| crystal | symmetry | case | theory | remark | atomic volume [Å3/atom] |
|---|---|---|---|---|---|
| rhombohedral CrMnO<sub>6</sub>Ti<sub>2</sub> | R3, rhombohedral | - | PBEsol | not the ground state | 10.1 |
| rhombohedral AsB<sub>2</sub>N | R3m, rhombohedral | - | PBE | - | 9.9 |
| monoclinic AlN<sub>6</sub>Sc<sub>3</sub>Y<sub>2</sub> | C2/m, monoclinic | at 15 GPa | PBE | - | 11.3 |
| monoclinic Ge<sub>6</sub>PbSi<sub>5</sub> | C2, monoclinic | - | GFN1-xTB (tight binding) | - | 24.4 |